First-principles data

When Ruddlesden-Popper dibarium stannate is calculated with DD-r²SCANH, the calculated largest energy gap near the Fermi level is 5.625 eV and the calculated gap between the highest occupied and lowest unoccupied levels is 5.625 eV. We ran HSE06 on the (010) monoclinic FeBi2HfO6 surface (space group P21/c) (d_slab = 9.0 Å) and found that its surface formation energy is 0.7 J/m². When the (110) tetragonal CuGeP2 surface (space group I-42d) (d_slab = 5.6 Å) is calculated with PBEsol, the work function Φ is 5.2 eV. When a Bi-for-vanadium substitution (Bi_V) in α-divanadium pentoxide (1 of 8 replaced) is calculated with r²SCAN, the substitutional energy is 7.3 eV. We ran PBEsol on trigonal Pt2AuSn6 (space group P-31m) and found that its electronic DOS in a window of about ±0.2 eV centered on the Fermi energy is 0.396 states/eV per atom. When trigonal GST147 is calculated with HSEsol, the calculated largest energy gap near the Fermi level is 0.511 eV and the calculated gap between the highest occupied and lowest unoccupied levels is 0.511 eV. Experimentally, GeSb4Te7 (amorphous) has an optical gap of 0.5 eV (film, optical transmission). We ran r²SCAN on the (110) monoclinic Rb2IrO2F4 surface (space group C2/m) (d_slab = 10.3 Å) and found that its mean distance to the closest neighbouring atom is 2.109 Å, its extent of the slab's atomic coordinates along the surface normal is 8.505 Å and its closest atom–atom distance is 1.777 Å. We ran PBEsol+D3 on a F-for-O substitution (FO) (site 1 of 2) in orthorhombic BaO2 (barium dioxide) (space group Cmce) (1 of 16 replaced) (remark: doubtful: it includes the strain energy of another functional's geometry) and found that its substitutional energy is -1.8 eV. We ran HSE06 on the (100) orthorhombic HfTi2O surface (space group Cmmm) (d_slab = 4.6 Å) (remark: doubtful: it includes the strain energy of another functional's geometry) and found that its surface formation energy is 2.0 J/m². When Pt2Cu3 (space group P42/m) is calculated with HSE12s, the electronic DOS in a window of about ±0.4 eV centered on the Fermi energy is 0.317 states/eV per atom. When trigonal Sc2S3 (discandium trisulfide) (space group P-3m1) is calculated with GLLB-SC, the mh* (harmonic average over directions) is 0.984 m0. When a neutral Sn interstitial in Ca3Sn (space group P63/mmc) (24-atom cell, Sn-rich) is calculated with PBEsol, the ΔEf is 0.0 eV. When a Te-for-As substitution (TeAs) in trigonal In5GaAsSb5 (space group P3m1) (1 of 4 replaced) is calculated with HSE06, the calculated gap between the highest occupied and lowest unoccupied levels is 0.000 eV. We ran r²SCAN+rVV10 on a Cr-for-Au substitution (CrAu) in L12-ordered Au3Cu (1 of 24 replaced) and found that its electronic DOS in a window of about ±0.4 eV centered on the Fermi energy is 0.288 states/eV per atom, its DOS spin polarization near EF is -0.61 %, its total magnetization of the cell is 4.098 Bohr magnetons and its largest on-site spin moment is 3.815 Bohr magnetons. We ran LDA on a neutral Te vacancy (VTe) (site 2 of 2) in rhombohedral Y8As3Te4Se (space group R-3m) (supercell of 32 atoms) and found that its electronic DOS in a window of about ±0.4 eV centered on the Fermi energy is 0.431 states/eV per atom. When Mg substituting for Na in KNa2Cu3P2 (space group R-3m) (1 in 8) is calculated with PBEsol, the substitutional energy is 0.5 eV.